DFT results

We ran r2SCAN meta-GGA on substitutional S on the Al site at the Σ5 (210)[001] symmetric tilt grain boundary in L1₂-ordered Al3Sc (substitutional at the most compressed Al site, one solute per 1.12 nm²) (remark: not checked against measurements) and found that its segregation energy from a substitutional site in bulk Al3Sc (negative if bound) is 0.02 eV.